Computed values

Al4Cu2Ni3Ge2 (space group P-3m1) by DFT (r2SCAN) -> V/N 13.3 Å³ per atom
Zr2PS2 (space group R-3m) by r2SCAN+rVV10 -> sliding energy barrier 2.08 meV/Å², sliding barrier ΔE_slide (larger value if there are two inequivalent gaps) 2.08 meV/Å²
In2Tl2PtPd3Ba2 (space group P-4m2), (2 0 1) facet by DFT (r2SCAN) -> γ_surf 0.72 J/m²
YPdSb (space group Pnma), (101) surface by r2SCAN+rVV10 -> γ_surf 1.22 J/m²
Pb2Cu5Ni10V3 (space group P-4m2) by DFT (r2SCAN) -> density 9.29 g/cm3, decomposition energy ΔEd (compound minus competing phases) 67 meV/atom, cohesive energy (E_coh) 4.35 eV atom⁻¹, DOS at the Fermi level 0.61 per eV per atom
LiTlBa2Mg4W2O24P4 (space group R3) by G0W0@r2SCAN -> quasi-particle gap from single-shot GW 4.70 eV
RuBO3 (space group R-3c) by DFT (r2SCAN) -> max. atomic moment 0.59 μ_B, μ0M 0.00 T, energy of the lowest non-ferromagnetic order relative to the ferromagnetic state -11 meV per magnetic atom
ordered AlSb0.5As0.5 (space group R3m) by DD-RSH-CAM with spin-orbit coupling -> calculated band gap 1.07 eV